* a-HfO2 with a surface OH coverage of 6.7 per nm², reaction O-[C4H12NSi]* + Ru(EtCp)2 → O-Ru(EtCp)* + [C4H12NSi]EtCp (Ru(EtCp)2 = bis(ethylcyclopentadienyl)ruthenium) at a full inhibitor layer of bis(dimethylamino)dimethylsilane (bound by SiMe2(NMe2)2 + H* → SiC4H12N* + C2H7N; 1.7 per nm²), in-plane cell area 1.19 nm²: ωB97M-V//r²SCAN+rVV10 (remark: not checked against measurements; from a constrained structure, not a true saddle; one patch of a glass that a learned potential made) transition-state energy (relative to the separated reactants) 4.66 eV, activation barrier (from the adsorbed state) 5.59 eV
* clean W(110), reaction Ta(NtBu)(NMe2)3 → Ta(NtBu)(NMe2)2* + NMe2* (Ta(NtBu)(NMe2)3 = (tert-butylimido)tris(dimethylamido)tantalum) at a full inhibitor layer of butanethiol (bound by BuSH → C4H9* + S* + ½ H2; 2.7 per nm²), in-plane cell area 1.48 nm²: r²SCAN+rVV10 (remark: not checked against measurements; the inhibitors move aside, over an unknown barrier) transition-state energy (relative to the separated reactants) 0.22 eV, activation barrier (from the adsorbed state) 1.14 eV, shift of the transition-state energy by the inhibitor (inhibited less uninhibited surface, each at its best site) 4.55 eV, reaction energy (from the separated reactants to the adsorbed products) -0.38 eV
* monoclinic ZrO2(-111), hydroxylated (4.5 bridging OH per nm²), reaction O-H* + HfCl4 → O-HfCl3* + HCl at a full inhibitor layer of (dimethylamino)trimethylsilane (bound by SiMe3(NMe2) + H* → SiC3H9* + C2H7N; 3.0 per nm²), in-plane cell area 1.33 nm²: HSE06-D3(BJ)//r²SCAN+rVV10 (remark: not checked against measurements; a higher saddle may lie on the way; from a constrained structure, not a true saddle; the true top may be higher) transition-state energy (relative to the separated reactants) 0.51 eV, activation barrier (from the adsorbed state) 0.98 eV, shift of the transition-state energy by the inhibitor (inhibited less uninhibited surface, each at its best site) 3.32 eV
* hydrogenated amorphous silicon carbonitride (SiCN:H) with 39% H (modelled as Si36N22C28H54), reaction Si-N + H2O → Si-OH + H-N of one molecule with one Si-N bond, at one 1.79 Å bond picked for a low product, with the attacked Si bonded to 4 N, and the leaving N to 3 Si at angles of 112° and 127° to the bond: rev-vdW-DF2 on r²SCAN+rVV10 geometries (remark: barely checked against measurements; the glass is a bond-switching model; probably about 0.2 eV too low, to judge by coupled cluster on molecules) transition-state energy (relative to the free gas and the empty glass) 2.22 eV, activation barrier (from the molecule's lowest state beside the bond) 1.02 eV
* a-Al2O3 with a surface OH coverage of 7.2 per nm², reaction [C6H6N]* + W(CO)6 → [C6H6N]W(CO)5* + CO at a full inhibitor layer of aniline (bound by aniline + OH* → C6H6N* + H2O; 4.5 per nm²), in-plane cell area 1.11 nm²: optB88-vdW//r²SCAN+rVV10 (remark: not checked against measurements; a structure isn't fully relaxed; from a constrained structure, not a true saddle; one patch of a glass that a learned potential made; the slab has a lower form) transition-state energy (relative to the separated reactants) 4.48 eV, activation barrier (from the adsorbed state) 4.95 eV
* clean Mo(110), reaction [C4H9S]* + HfCl4 → Cl* + [C4H9S]HfCl3 at a full inhibitor layer of butanethiol (bound by BuSH → C4H9S* + ½ H2; 5.9 per nm²), in-plane cell area 1.54 nm²: rev-vdW-DF2//r²SCAN+rVV10 (remark: not checked against measurements; from a constrained structure, not a true saddle; the top may be a constrained point on the way into the layer) transition-state energy (relative to the separated reactants) 2.98 eV
* clean (100)-oriented TiN surface, reaction [C5H4N]* + Mo(NtBu)2(NMe2)2 → NMe2* + [C5H4N]Mo(NtBu)2(NMe2)* (Mo(NtBu)2(NMe2)2 = bis(tert-butylimido)bis(dimethylamido)molybdenum) at a full inhibitor layer of pyridine (bound by pyridine → C5H4N* + ½ H2; 4.5 per nm²), in-plane cell area 1.78 nm²: rev-vdW-DF2//r²SCAN+rVV10 (remark: not checked against measurements; from a constrained structure, not a true saddle) transition-state energy (relative to the separated reactants) 4.85 eV, activation barrier (from the adsorbed state) 5.45 eV
* a-SiO2 with a surface OH coverage of 4.1 per nm², reaction O-H* + Mo(NMe2)4 → O-Mo(NMe2)3* + HNMe2 (Mo(NMe2)4 = tetrakis(dimethylamido)molybdenum) at a full inhibitor layer of acetic acid (bound by AcOH + OH* → C2H3O2* + H2O; 3.4 per nm²), less one molecule per cell,, in-plane cell area 1.45 nm²: r²SCAN+rVV10 (remark: not checked against measurements; from a constrained structure, not a true saddle; one patch of a glass that a learned potential made; the slab has a lower form) transition-state energy (relative to the separated reactants) -0.58 eV, activation barrier (from the adsorbed state) 0.17 eV